Simulation summary

Crystal & System & Method & Remark & log10 of the uptake rate ratio of Mo(110) to SiO$_{2}$ at 250 °C & log10 of the uptake rate ratio of Mo(110) to SiO$_{2}$ at 400 °C & log10 of the uptake rate ratio of Mo(110) to SiO$_{2}$ at 550 °C \\
\hline
pair of bare Mo(110) and, as its reference, amorphous SiO$_{2}$ with 4.1 OH/nm² & initial uptake of MoCl5 after the inhibitor benzaldehyde (100 Pa; a layer with a one-molecule gap in each cell wherever it stays), p$_{precursor}$ = 10 Pa & transition-state theory on rev-vdW-DF2//r²SCAN+rVV10 (no better than guessing on published processes) & this method missed its lab check on sticking probabilities; first steps on ideal surfaces, not a film's selectivity; one patch of a glass that a learned potential made; the slab has a lower form; this approach missed its lab check on selectivity; uptake on Mo(110) may be too high; uptake on SiO2 may be too low & 2.0 & 2.5 & 2.8 \\